Au2AlBi in R-3m by r2SCAN meta-GGA => formation energy -0.14 eV/atom
ordered FrBr₀.₅Cl₃.₅ in I4/mmm, No. 139 by r2SCAN+rVV10 => formation energy -1.05 eV/atom
AuSnTe in P2₁3, No. 198 by r2SCAN+rVV10 => formation energy -0.20 eV/atom
IrSZr₃ in Cmcm, No. 63 by r2SCAN meta-GGA => formation energy -1.19 eV/atom
GaRh₂Sr₃ in Pnma, No. 62 by r2SCAN meta-GGA => formation energy -0.40 eV/atom
AgLa₅Zn₂ in Ibam, No. 72 by r2SCAN meta-GGA => formation energy -0.20 eV/atom
As₄Ni₃RuY₂ in P4̄m2, No. 115 by r2SCAN meta-GGA => formation energy -0.81 eV/atom
Ba₂I₈Np in C2/m, No. 12 by r2SCAN+U => formation energy -1.58 eV/atom
Y5ScZn6 in Cmmm by r2SCAN meta-GGA => formation energy -0.38 eV/atom
B₂Ir₂Mg in I4/mmm, No. 139 by r2SCAN meta-GGA => formation energy -0.48 eV/atom
Ba2CeSnS6 in P21/c by r2SCAN+rVV10 => formation energy -1.78 eV/atom
CeLi₂Rb₂Te₄ in C2/m, No. 12 by r2SCAN+rVV10 => formation energy -1.35 eV/atom
Ba₃Ga₂Sr₂ in C2/m, No. 12 by r2SCAN meta-GGA => formation energy -0.25 eV/atom
Ge₂LaNiPd in P4/nmm, No. 129 by r2SCAN meta-GGA => formation energy -0.81 eV/atom
KAuH2 in Pnma by r2SCAN meta-GGA => formation energy -0.29 eV/atom
AsTe2 in P21 by r2SCAN+rVV10 => formation energy 0.04 eV/atom
RbTlPb2I6 in R3 by r2SCAN+rVV10 => formation energy -0.89 eV/atom
GaIn₂Se₈Tl₅ in P4̄2m, No. 111 by r2SCAN+rVV10 => formation energy -0.59 eV/atom
AgBiSnSe3 in P21/m by r2SCAN+rVV10 => formation energy -0.31 eV/atom
Nb₂S₄Sr in Pbcm, No. 57 by r2SCAN meta-GGA => formation energy -1.69 eV/atom
Ni₃PZn₂ in R3̄m, No. 166 by r2SCAN meta-GGA => formation energy -0.33 eV/atom
NSnSr₂ in Cmcm, No. 63 by r2SCAN+rVV10 => formation energy -0.74 eV/atom
Fe₂NiPd₉ in P4/mmm, No. 123 by r2SCAN meta-GGA => formation energy -0.10 eV/atom
FIrS in R3m, No. 160 by r2SCAN+rVV10 => formation energy -0.97 eV/atom